- rutile GeO₂ [P4₂/mnm, no. 136], point defect Cd_Ge, charge -1, spin 1/2, about D2h symmetry, nucleus: Ge with 6 O at 1.85 to 1.91 Å, 3.45 Å from the atom with the most spin, mean of 4 alike: r²SCAN on HSE06 geometries ⁷³Ge quadrupolar coupling constant 11.0 MHz, Voronoi atomic spin population ρ -0.001 electrons
- wurtzite AlN, Ge_Al–Sc_Al pair, charge 0, spin 1/2, about C1 symmetry, nucleus: Ge with 4 N at 1.89 to 1.97 Å, part of the defect and with the most spin: DD-PBE0 on HSE06 geometries (remark: this charge is never the stable one) ⁷³Ge quadrupolar coupling constant -16.5 MHz, Voronoi atomic spin population ρ 0.238 electrons